Computed values

At the ωB97X-D3(BJ) level, gaseous MoCl5(hmds)⁻ (doublet, anion of: (bis(trimethylsilyl)amido)pentachloromolybdenum) shows a Hirshfeld charge on the Mo atom of 0.67 e, a least positive Hirshfeld charge on one Cl atom of -0.30 e, a most positive Hirshfeld charge on one Cl atom of -0.22 e, a Hirshfeld charge on the bis(trimethylsilyl)amido ligand of -0.34 e, a Hirshfeld spin population on the Mo atom of 0.85 and a lowest Hirshfeld spin population on one Cl atom of -0.01.